First-principles data

Calculations on BaAlBr6 (Fm-3m, no. 225) (at 6 GPa) with AM05 yield a density of states within about 0.2 eV of the Fermi level of 0.963 states/eV per atom.

Calculations on Na2InAlTe4 (I-4, no. 82) with r2SCAN yield a volume of 35.9 Å³ per atom.

With MACE-MPA-0 (machine-learned potential), we obtain for Pt3Au (Pm-3m, no. 221) a volume of 16.1 Å³ per atom.

Calculations on Ti4N3 (I4/mmm, no. 139) (at 2.5 GPa) with r2SCAN yield a lattice constant a of 4.201 Å, a lattice constant c of 8.482 Å, a density of 5.179 g/cm³, a mean distance to the nearest neighbour of 2.059 Å, a shortest distance from N to its first shell of neighbours of 2.001 Å and a longest distance from N to its first shell of neighbours of 2.121 Å.

Calculations on Kr (Im-3m, no. 229) with HSE06+BSE yield a binding energy of the lowest direct exciton of 2.034 eV, an energy of the lowest bright exciton of 6.608 eV and a refractive index at 589 nm with excitons of 1.472. When Kr (solid, Fm-3m) is measured, the exciton binding energy is 1.5 eV (Frenkel exciton, gap minus lowest exciton energy) and the refractive index is 1.367 (at 589 nm, 67 K).

Calculations on LiBSe2 (I-42d) (-0.5% uniaxial strain along [001]) with HSE06 yield a volume of 17.5 Å³ per atom.

Calculations on W3CrO12 (Cm, no. 8) ((001) in-plane biaxial strain of +1%) with r2SCAN yield a lattice constant a of 10.77 Å, a lattice constant b of 10.82 Å, a lattice constant c of 3.794 Å, a density of 5.974 g/cm³, a mean distance to the nearest neighbour of 1.755 Å and a shortest distance from W to its first shell of neighbours of 1.750 Å.

With r2SCAN, we obtain for HfZrVN2 (Cm) (on the lattice of HfZrTiN2) a density of states within about 0.2 eV of the Fermi level of 0.399 states/eV per atom.

With r2SCAN, we obtain for Cs2YScSe4 (P-3m1, no. 164) ((11-20) in-plane biaxial strain of +3.6%) an energy relative to the unstrained cell of 19.12 meV/atom and a mean in-plane stress, positive in tension of 2.695 GPa.

Calculations on Y8Ni (P-62m, no. 189) with PBEsol+SOC yield a density of states within about 0.2 eV of the Fermi level of 1.274 states/eV per atom.

Calculations on ZrMo3S8 (Imm2) (-1% biaxial strain in the (010) plane) with GFN1-xTB (tight binding) (remark: doubtful: it relaxed to a cell whose proportions differ from the given one's by over 8%) yield an energy relative to the unstrained cell of 2.024 meV/atom and a mean in-plane stress, positive in tension of -1.789 GPa.

With HSE06, we obtain for ilmenite-type ZnTiO3 (R-3, no. 148) (uniaxial strain ε = -0.5% along [0001]) a calculated smallest direct gap of 4.868 eV, a hole mass (harmonic mean over directions) of 1.348 m_e, an energy relative to the unstrained cell of 0.256 meV/atom and a uniaxial stress, positive in tension of -1.144 GPa. In the lab, unstrained ZnTiO3 (R-3) shows a band gap of 3.06 eV.

With vdW-DF-C09, we obtain for CuSnS3 (P21/m, no. 11) (remark: doubtful: it includes the strain energy of another functional's geometry) a formation energy of -0.30 eV per atom.

With LDA, we obtain for TiCo4Pt (F-43m, no. 216) a density of states within about 0.2 eV of the Fermi level of 1.662 states/eV per atom, a spin polarisation near the Fermi level of -59.06 %, a shear modulus (Hill average) of 97.74 GPa, a Young's modulus (Hill average) of 257.1 GPa, an elastic constant C11 of 355.1 GPa and an elastic constant C12 of 170.9 GPa.

With HISS, we obtain for Na2SiMoN4 (I-4, no. 82) ((001) in-plane biaxial strain of +3%) (remark: doubtful) a hole mass (harmonic mean over directions) of 1.773 m_e.

With GW (G0W0@r²SCAN), we obtain for an isolated sheet of MgCl2 (ε_biax = -0.5% in plane) (remark: doubtful) a calculated band gap of 10.07 eV.